Ga5P4As [I-4] | DFT-PBE | directional harmonic mean hole mass ⟨1/m_h*⟩⁻¹ 0.173 m_0
ordered GaTe₀.₅Se₀.₅ [P6₃mc] | r2SCAN+D3(BJ) | directional harmonic mean hole mass ⟨1/m_h*⟩⁻¹ 0.286 m_0
ScInN2 [Cm] | DFT-PBEsol | directional harmonic mean hole mass ⟨1/m_h*⟩⁻¹ 0.707 m_0
Sb₂Se₃ (antimony triselenide) [Pnma], freestanding sheet, 2-layer slab | PBE+D3(BJ) | directional harmonic mean hole mass ⟨1/m_h*⟩⁻¹ 0.801 m_0